Calculated properties

KPd2Pb (Pmmn), (001) surface by r2SCAN -> vacuum work function 2.26 eV
YNi3Si2(101) surface (Imma), spin polarization neglected by r2SCAN -> vacuum work function 4.13 eV
Pd13Ge2(212) surface (P-1) by r2SCAN -> vacuum work function 5.03 eV
ScHfSb (P4/nmm), (001) surface by r2SCAN+rVV10 -> vacuum work function 2.90 eV
Zr8O3N2(001) surface (C2/m) by r2SCAN -> vacuum work function 3.76 eV
Ca5Rh2 (C2/c), (100) surface by r2SCAN -> vacuum work function 2.68 eV
Ta5GaSn2 (I4/mcm), (112) surface by r2SCAN -> vacuum work function 4.03 eV
SmCuIn2(112) surface (Cmcm) by r2SCAN -> vacuum work function 3.89 eV
Nb2RuAl3(21-30) surface (P63/mmc) by r2SCAN -> vacuum work function 4.18 eV
La3MgN (Pm-3m), (211) surface by PBEsol -> vacuum work function 2.59 eV
Ti3Ni4Zn(0001) surface (R-3m) by r2SCAN -> vacuum work function 4.63 eV
HfIrZn(102) surface (Pnma) by r2SCAN -> vacuum work function 3.71 eV
Ta2Fe3Ge(10-10) surface (P63/mmc) by r2SCAN -> vacuum work function 4.55 eV
Pd3Ge(100) surface (I4/mcm) by r2SCAN+rVV10 -> vacuum work function 4.43 eV
Ti2Ni(100) surface (Fd-3m) by r2SCAN -> vacuum work function 3.67 eV
eta2-CuAl (C2/m), (40-1) surface by r2SCAN -> vacuum work function 4.43 eV
ThAl2(311) surface (Fd-3m) by r2SCAN -> vacuum work function 3.66 eV
Sc3CuSi2(101) surface (Pnma) by r2SCAN+rVV10 -> vacuum work function 3.02 eV
Nb4ZnSi (P4/mcc), (111) surface by r2SCAN -> vacuum work function 3.95 eV
Nb3Al2N(310) surface (P4132) by r2SCAN -> vacuum work function 4.11 eV
Hf3ZnSi3(113) surface (C2/m) by r2SCAN -> vacuum work function 4.33 eV
Sc3Hf2Sb3(0001) surface (P63/mcm) by r2SCAN+rVV10 -> vacuum work function 3.24 eV
HfZr4N(100) surface (C2/c) by r2SCAN -> vacuum work function 3.66 eV
Co3Al2B2 (P2/m), (21-1) surface by r2SCAN -> vacuum work function 4.85 eV
BiPtTe(100) surface (P213) by r2SCAN+rVV10 -> vacuum work function 4.44 eV
Sc3Fe7B2 (R-3m), (01-15) surface by r2SCAN -> vacuum work function 3.71 eV
Pd2Cu5Ga(111) surface (P4/mmm) by r2SCAN -> vacuum work function 4.56 eV
ScSiH (Cmcm), (150) surface by r2SCAN -> vacuum work function 3.92 eV
MgPd5Te(113) surface (P4/mmm) by PBEsol -> vacuum work function 4.72 eV
hexagonal RhB(10-12) surface by r2SCAN -> vacuum work function 4.99 eV
Y3InC(310) surface (Pm-3m) by r2SCAN -> vacuum work function 2.91 eV
Y2ZrN3(10-12) surface (P-3m1) by PBEsol -> vacuum work function 2.08 eV